First-principles data

Q: What does PBEsol give for hexagonal gallium phosphide (ε = +2.4% along [11-20], all other strain components zero)?
A: The hole mass (harmonic mean over directions) is 0.245 m_e, the energy relative to the unstrained cell is 5.277 meV/atom and the uniaxial stress, positive in tension is 3.637 GPa.
Measurements on unstrained GaP (F-43m) find a hole mass of 0.5 m_e (298 K).

Task: estimate the PBE result for GeSSe (Cc) (uniaxial strain ∥ [001]: -2%).
Answer: volume 27.2 Å³/atom